cobalt platinum oxide CoPt2O6, film, in (10-10) orientation,, approximately 13 Å thick, indexed in the ordered unit cell, with Se on the outermost O sites
functional: HSE03
largest spin moment on one atom: 3.111 μB

MgCu5 intermetallic (F-43m)
functional: r2SCAN
density of states within about 0.4 eV of the Fermi level: 0.343 states/eV per atom

Cs2PdH2 (Pnnm), (001) surface, 10.8 Å film
functional: optB88-vdW
ionization energy: 3.03 eV

manganese cobalt boride MnCoB2 (Pmc2_1), (010)-oriented surface, 11.9 Å thick
functional: r2SCAN
mean distance to the nearest neighbour: 1.929 Å
distance between the film's outermost nuclei: 10.98 Å
shortest distance between two atoms: 1.624 Å